Simulation summary

[r2SCAN] TiTaO4 [Cmmm]: bulk modulus = 228 GPa
[r2SCAN+U] NiGeO3 [P21/c, No. 14]: bulk modulus = 135 GPa
[r2SCAN+U] BiCu2O4 [C2/c, No. 15]: bulk modulus = 155 GPa
[r2SCAN] Ho2NiGe6 [Amm2]: bulk modulus = 93 GPa
[r2SCAN] HfTaN2 [P4/mmm, No. 123]: bulk modulus = 315 GPa
[r2SCAN+rVV10] Cs3Nb3MoTe8 [P63/mmc, No. 194]: bulk modulus = 43 GPa
[PBEsol] KLa5Ti5O18 [R3]: bulk modulus = 171 GPa
[r2SCAN] Ni3PdSi4 [P21/m]: bulk modulus = 176 GPa
[PBEsol] V2WC3 [P63/mmc, No. 194]: bulk modulus = 349 GPa
[r2SCAN] Na4F [R-3m, No. 166]: bulk modulus = 13 GPa
[r2SCAN] LuCoH3 [Cmcm, No. 63]: bulk modulus = 112 GPa
[r2SCAN] MgHfTaN3 [P-6m2, No. 187]: bulk modulus = 233 GPa
[r2SCAN+rVV10] Mn4Al5Si3 [P4mm, No. 99]: bulk modulus = 161 GPa
[r2SCAN] lead hexaboride (PbB6) [Pm-3m, No. 221]: bulk modulus = 157 GPa
[r2SCAN] Ni4SiB [P4/nbm, No. 125]: bulk modulus = 236 GPa
[r2SCAN+rVV10] PbSn7O16 [Fmmm, No. 69]: bulk modulus = 204 GPa